Calculated properties

Ge(111) covered by 1 ML F (one per top Ge atom), etch step (*Ge)3GeF + H2O(g) → (*Ge)3Ge(OH) + HF(g) (H2O replacing F), 1.25 nm² slab cell; transition-state theory on HSE06-D3(BJ)//r²SCAN+rVV10 (remark: r2SCAN+rVV10 missed its lab check on barriers); log10 r (r in s⁻¹ per free site) from the gas phase at 1 Torr, 25 °C: -2.6; log10 r (r in s⁻¹ per free site) from the gas phase at 1 Torr, 250 °C: -0.7; log10 r (r in s⁻¹ per free site) from the gas phase at 1 Torr, 600 °C: 0.4; log10 of the kinetic constant in s⁻¹ for the adsorbed molecule passing over the barrier at 25 °C: 0.9; log10 of the kinetic constant in s⁻¹ for the adsorbed molecule passing over the barrier at 250 °C: 5.6; log10 of the kinetic constant in s⁻¹ for the adsorbed molecule passing over the barrier at 600 °C: 8.0